vdW-DF3-opt2 predicts that intermetallic La3PdCu3 in No. 44 has a density of states within about 0.4 eV of the Fermi energy of 0.835 states/eV per atom.